Calculated properties

Task: estimate the r²SCAN+rVV10 with HSE06 band edges result for the F_Se defect in CdCsAsSe₃ (P2₁/c, #14) (Wyck. 4e, frac. coords [0.21, 0.11, 0.47]) (remark: further charges may be stable).
Answer: PL FWHM (300 K, hole capture, initial charge -1) 0.45 eV

Task: estimate the r²SCAN with HSE06 band edges result for Al vacancy in Al2S3 (I41/amd) (site 8e at 0 0.25 0.2) (remark: further charges may be stable).
Answer: free-to-bound emission linewidth at 300 K (electron capture in charge state -2) 0.54 eV

Task: estimate the r²SCAN with HSE06 band edges result for the Oᵢ defect in Ruddlesden-Popper TiSr₂O₄.
Answer: PL FWHM (300 K, hole capture, initial charge -2) 0.61 eV

Task: estimate the r²SCAN with HSE06 band edges result for the Hᵢ defect in NbLi₄KO₅ (P1̄, #2) (remark: further charges may be stable).
Answer: PL FWHM (300 K, hole capture, initial charge -1) 0.88 eV

Q: What does r²SCAN+rVV10 with HSE06 band edges give for the V_S defect in GaIn₂BiS₆ (P2₁/m, #11) (Wyck. 2e, frac. coords [0.01, 0.25, 0.78]) (remark: further charges may be stable)?
A: The free-to-bound emission linewidth at 300 K (electron capture in charge state +1) is 0.43 eV.

Q: What does r²SCAN with HSE06 band edges give for the Ge_Se defect in BeAg₂GeSe₄ (I4̄, #82)?
A: The PL FWHM (300 K, hole capture, initial charge -1) is 0.21 eV.

Task: estimate the r²SCAN with HSE06 band edges result for the O_S defect in Ga₂S₃ (Imm2, #44) (Wyck. 2a, frac. coords. 0 0 0.24).
Answer: PL FWHM (300 K, hole capture, initial charge -2) 0.53 eV

Q: What does r²SCAN+rVV10 with HSE06 band edges give for the O_Se defect in TeSe₅ (C2, #5) (crystallographic site 4c, frac. coords. [0.11, 0.62, 0.82])?
A: The free-to-bound emission linewidth at 300 K (electron capture in charge state -1) is 0.26 eV.

Q: What does r²SCAN with HSE06 band edges give for the V_H defect in K₂OHBr (P2₁/m, #11) (remark: further charges may be stable)?
A: The PL FWHM (300 K, hole capture, initial charge -1) is 0.57 eV.

Q: What does r²SCAN+rVV10 with HSE06 band edges give for O vacancy in Ta2Mo2O11 (R-3m) (site 18h at 0.16 0.84 0.08) (remark: further charges may be stable)?
A: The PL FWHM (300 K, hole capture, initial charge +1) is 0.78 eV.

Q: What does r²SCAN+rVV10 with HSE06 band edges give for the Fe_Zn defect in Zn₃TeSe₂ (Cc, #9) (Wyck. 4a, frac. coords. 0.03 0.41 0.02)?
A: The free-to-bound emission linewidth at 300 K (electron capture in charge state +1) is 0.22 eV.

Q: What does r²SCAN+rVV10 with HSE06 band edges give for the Ptᵢ defect in antifluorite PtK₂Cl₆ (remark: further charges may be stable)?
A: The free-to-bound emission linewidth at 300 K (electron capture in charge state +2) is 0.40 eV.